Q: What does HSE06 with spin-orbit coupling give for LiAlTe2 [P3m1, No. 156]?
A: The overall weight of one spin axis in the CB-edge spin texture with the HSE06 hybrid functional is 50 %, the direct–fundamental bandgap difference ΔE_g in HSE06 with SOC is 0.00 eV and the valence-band-edge valley splitting calculated with HSE06 is 0.000 meV.